Calculated properties

Formula & Symmetry & Case & Method & Remark & E_f [eV/atom] & expt. \\
\hline
GeSb4S7 & P-3m1 & - & r2SCAN+rVV10 & - & -0.29 & - \\
Zr4PdNi intermetallic & I422 & - & HSE06 & - & -0.39 & - \\
zirconium tantalum gallium carbide (ZrTaGaC) & P-3m1 & - & PET-MAD-S 1.6 (machine-learned potential) & - & -0.72 & - \\
W6InSn intermetallic & Pm-3 & - & PBEsol & - & 0.35 & - \\
AsF6Tl & R-3 & - & optB88-vdW & doubtful: it includes the strain energy of another functional's geometry & -1.93 & - \\
Ag2CuNbS3Te & Cm & ordered, space group Cm, 50% unlike pairs & optPBE-vdW & doubtful: it includes the strain energy of another functional's geometry & -0.51 & - \\
AuAg2Sn2 intermetallic & Pmma & - & TM & doubtful: it includes the strain energy of another functional's geometry & 0.00 & - \\
Hg3SiS2F6 & P-3m1 & - & SevenNet-l3i5+D3(BJ) (machine-learned potential) & - & -1.84 & - \\
calcium lead telluride (CaPb2Te3) & C2/c & - & SG4 & doubtful: it includes the strain energy of another functional's geometry & -0.74 & - \\
Hf3V2C4N & R3m & - & MACE-MPA-0 (machine-learned potential) & - & -0.88 & - \\
Fe7Co5PtNi intermetallic & P4mm & - & N12 & doubtful: it includes the strain energy of another functional's geometry & 0.00 & - \\
Ni3AuSn2 intermetallic & P6/mmm & - & HSE06 & doubtful: it includes the strain energy of another functional's geometry & -0.12 & - \\
alpha-CO & - & - & RPA@r2SCAN & doubtful: it includes the strain energy of another functional's geometry & -0.60 & - \\
aluminum rhodium hydride (AlRhH6) & R-3m & - & PET-OMat-S (machine-learned potential) & - & 0.23 & - \\
AgNiIn2 intermetallic & P3m1 & - & PBEsol & - & 0.17 & - \\
vanadium telluride (V5Te2) & I4/mmm & - & LDA & doubtful: it includes the strain energy of another functional's geometry & -0.09 & - \\
Cr2FeGaN & P4/mmm & - & PBEsol & - & -0.35 & - \\
Mg4La2PtZn intermetallic & Amm2 & - & PET-OMAD-S (machine-learned potential) & - & -0.41 & - \\
zirconium zinc cadmium oxide (Zr4ZnCdO) & P-1 & - & MACE-MPA-0 (machine-learned potential) & - & -0.84 & - \\
rubidium nickel hydride (Rb2NiH4) & I4/mmm & - & PBEsol & - & -0.19 & - \\
AuAg intermetallic & Pm-3m & - & HSE06 & doubtful: it includes the strain energy of another functional's geometry & 0.00 & Ag0.5Au0.5 (alloy, Fm-3m): formation enthalpy -0.95 kcal/mol, or -0.0412 eV/atom (solid solution) \\
Ta5WCr4 & P4/mmm & - & PBEsol & - & -0.02 & - \\
CdPbSTe & R3m & - & PET-MAD-S 1.6 (machine-learned potential) & - & -0.51 & - \\
Zr3TiSe2Te6 & P2/m & - & mBEEF & doubtful: it includes the strain energy of another functional's geometry & -1.02 & - \\